Simulation summary

Formula, System, Method, Result
third transition state in the aqueous cleavage of the Si-H bond of SiH2(NH2)-H (a cluster model of hydrogen-rich nitride or polysilazane) by HF, "3 further explicit waters, etchant at 1 mol/L, associative path; at this point: Si-H breaks and 3 H transfers", B3LYP-D4/C-PCM, Si-H bond distance (bond to the leaving group) 1.652 Å; magnitude of the imaginary frequency ν‡ 320 1/cm
gas-phase oxidative addition RhCp(CO) + SiHCl3 → RhH(SiCl3)Cp(CO), -, ωB97X-D3(BJ), distance in the product between the formerly bonded Si and H atoms 2.37 Å; MBO of the broken Si–H bond in the product 0.11; new Rh–Si bond length in the product 2.26 Å; Mayer bond index for the Rh-Si bond formed in the product 0.95; new Rh–H bond length in the product 1.56 Å; Mayer bond index for the Rh-H bond formed in the product 0.80